{"compound": "CrZnCsCl6", "space_group": "P312, trigonal", "method": "r2SCAN+U+rVV10", "mean spins with what they induce (Cr) [μB]": 3}
{"compound": "VCs2Br2Cl4", "space_group": "I4/mmm, tetragonal", "method": "r2SCAN+U+rVV10", "mean spins with what they induce (V) [μB]": 1}